[GGA-PBEsol] beryllium- and antimony-doped TiO₂ anatase (1 Be and 2 Sb in place of titanium in 16 formula units), most stable configuration found, fully relaxed cell, P1 symmetry (remark: not checked against measurements): lowest Γ-point optical phonon frequency (48-atom cell, no LO-TO splitting) = 62 1/cm, highest zone-centre optical phonon frequency in the 48-atom cell without LO-TO splitting = 956 1/cm
[GGA-PBEsol] perovskite KTaO3 with 1 Nb for Ta in 8 formula units, stress-free, space group R3m (remark: not checked against measurements): lowest Γ-point optical phonon frequency (40-atom cell, no LO-TO splitting) = 57 1/cm, highest zone-centre optical phonon frequency in the 40-atom cell without LO-TO splitting = 916 1/cm